Simulation summary

| Compound | Space group | Functional | Remark | Formation energy referenced to the Pm phases of Ni8GeSi3 and Pt8GeSi3 [meV atom⁻¹] |
|---|---|---|---|---|
| Pt5Ni3GeSi3 | #6 | PET-OMat-S (machine-learned potential) | doubtful: the cell and its end members may not have kept one structure | 26.98 |
| PtNi7GeSi3 | #6 | PBEsol | doubtful: it includes the strain energy of another functional's geometry | 5.819 |